formula	space group	case	theory	remark	substitution energy [eV]
tetragonal Ni₉Sn₂Sb	P4/mmm	substitutional Fe on the Ni site (FeNi) (site 4 of 4), 1 in 36	r²SCAN+rVV10	doubtful: it includes the strain energy of another functional's geometry	0.66
monoclinic SiO₂ (silica)	C2/m	substitutional Mg on the Si site (MgSi) (site 1 of 2), 1 in 12	SevenNet-0 (machine-learned potential)	-	6.56
As2Se3	C2/m	Ir substituting for As (3-fold site), 1 in 12	SOGGA	doubtful: it includes the strain energy of another functional's geometry	0.68
Ag3BiTe4	C2/m	P substituting for Te (next to 4 Ag and 2 Bi), 1 in 12	HSE06 hybrid DFT	doubtful: it includes the strain energy of another functional's geometry	1.38
tetragonal cesium strontium chloride	-	substitutional Br on the Cl site (BrCl) (2-fold site), 1 in 18	DFT (PBEsol)	-	0.35
CrTiTaC3	Cm	Mn substituting for Cr (site 2 of 2), 1 in 4	DFT-LDA	doubtful: it includes the strain energy of another functional's geometry	0.10
monoclinic Ca₂WO₅	C2	substitutional Cd on the Ca site (CdCa), 1 in 8	r²SCAN+D3(BJ)-ATM	doubtful: it includes the strain energy of another functional's geometry	4.61
triclinic MgCd₂Se₃	P1	substitutional Cl on the Se site (ClSe) (site 1 of 6), 1 in 12	r2SCAN meta-GGA	-	0.80